Calculated properties

We ran PBEsol+DMFT on manganese disulfide [P-3m1, trigonal] (+2.4% biaxial strain in the (0001) plane) and found that its long-time d-shell moment in the paramagnet (maximum over sites) is 2.913 μ_B and its largest instantaneous d-electron local moment is 3.188 μ_B.
We ran DFT-PBEsol on Pb2MgSe3 [Immm, orthorhombic] (+2% biaxial strain in the (001) plane) and found that its V/N is 26 Å^3/atom.
As measured, unstrained Fe2O3 (α, corundum, R-3c) has an ordered moment of 5 μB (for Fe). We ran DFT-r2SCAN on post-perovskite ferric oxide [Cmcm, orthorhombic] (-0.8% biaxial strain in the (001) plane) and found that its DOS within ~0.2 eV of EF is 0.270 states/eV per atom, its near-EF spin polarization is 62.20 %, its maximum spin magnetic moment on a single atom is 4.108 μ_B, its energy difference ΔE with respect to the unstrained lattice is 1.451 meV/atom and its average of the two in-plane principal stresses (tension taken as positive) is -2.667 GPa.
We ran MEAM (force field) on Mg5Y [P6/mmm, hexagonal] and found that its energy per atom referenced to the Cmmm structure is 134.2 meV/atom.
When Co2PdSi2 [P3m1, trigonal] is calculated with BEEF-vdW, the total magnetic moment per atom is 0.2 μB/atom.
We ran N12-SX on Li4Ba2SrCaP4 [C2/m] (+1.5% uniaxial strain along [100]) and found that its computed lowest direct bandgap is 1.638 eV.
We ran SevenNet-l3i5 (machine-learned potential) on Sc4C3 [I-43d, cubic] (-2.4% biaxial strain in the (110) plane) and found that its energy difference ΔE with respect to the unstrained lattice is 12.62 meV/atom and its average of the two in-plane principal stresses (tension taken as positive) is -6.256 GPa.
We ran WC on Mg2HgS2Te [Cm] and found that its formation energy from the elements is -0.9 eV/atom.
We ran HISS+SOC on Ta8Ru3Zn [P4/mmm, tetragonal] (at 12 GPa) and found that its computed band gap Eg is 0.0 eV.
When Co4Pd3Ni3 [P3m1, trigonal] is calculated with DFT-HSE06, the total magnetic moment per atom is 1.1 μB/atom.
When CdBH5 [C2/c, monoclinic] is calculated with DFT-PBEsol, the hole effective mass (harmonic mean over directions) is 0.835 m₀.
When Hf2GeSiO8 [P2/m, monoclinic] is calculated with DFT-r2SCAN, the mass density is 7.725 g/cm^3, the average nearest-neighbor distance ⟨dNN⟩ is 1.886 angstrom, the unit-cell parameter a is 4.578 angstrom, the b-axis lattice constant is 2.999 angstrom, the unit-cell parameter c is 9.171 angstrom and the cell angle beta (conventional cell) is 91.52 deg.
When In2S3 (β, I41/amd) is measured, the density is 4.61 g/cm³. We ran DFT-PBEsol on indium sulfide [P21/m, monoclinic] and found that its mass density is 4.702 g/cm^3, its average nearest-neighbor distance ⟨dNN⟩ is 2.542 angstrom, its unit-cell parameter a is 6.515 angstrom, its b-axis lattice constant is 3.837 angstrom, its unit-cell parameter c is 9.249 angstrom and its cell angle beta (conventional cell) is 95.64 deg.
As measured, Cu2ZnSiSe4 (wurtz-stannite, Pmn21) at ambient pressure has a band gap of 2.2 eV (indirect, E parallel to c, extrapolated to 0 K). We ran HSE12 on orthorhombic copper zinc silicon selenide (at 1.5 GPa) and found that its computed band gap Eg is 2.2 eV.
We ran WC on Mg3ZnS4 [P-43m, cubic] (remark: doubtful: it includes the strain energy of another functional's geometry) and found that its formation energy from the elements is -1.3 eV/atom.
When Zn3Hg3Se5Te [C2/m, monoclinic] is calculated with DFT-HSE06 (remark: doubtful: it includes the strain energy of another functional's geometry), the formation energy from the elements is -0.3 eV/atom.